First-principles data

With r2SCAN+D3(BJ)-ATM+SOC, we obtain for YScSe2 (P4/mmm) an average DOS within approximately ±0.4 eV of the Fermi level of 0.601 states/eV per atom.

With DFT-r2SCAN, we obtain for Pb substituting for Sn (Pb_Sn) in Sn₂CoTa₆ (P31m) (substitution level 1/6) an average DOS within approximately ±0.4 eV of the Fermi level of 0.586 states/eV per atom.

Calculations on Ir₃Si (I4/mcm) with DFT-PBEsol yield an average DOS within approximately ±0.4 eV of the Fermi level of 0.585 states/eV per atom.

Calculations on a neutral La vacancy in LaPdGaN (P4/nmm) (32-atom cell) with DFT-PBEsol yield an average DOS within approximately ±0.4 eV of the Fermi level of 0.323 states/eV per atom.

With DFT-r2SCAN, we obtain for a neutral Sb-on-Hf antisite defect (Sb_Hf) in HfLa₃Sb₅ (P6₃/mcm) (simulation box of 36 atoms) an average DOS within approximately ±0.4 eV of the Fermi level of 0.310 states/eV per atom.

Calculations on a neutral H interstitial in Mg3Au2Zn2 (Cmmm) (28-atom cell) with HSE03 (remark: doubtful) yield an average DOS within approximately ±0.4 eV of the Fermi level of 0.228 states/eV per atom.

Calculations on Nb₃N (Pnma) with BEEF-vdW yield an average DOS within approximately ±0.4 eV of the Fermi level of 0.541 states/eV per atom.

With DFT-HSE06, we obtain for a neutral La vacancy (V_La) (next to 1 Cu and 1 O) in Cu₂La₄O (I4/mmm) (simulation box of 35 atoms) an average DOS within approximately ±0.4 eV of the Fermi level of 0.686 states/eV per atom.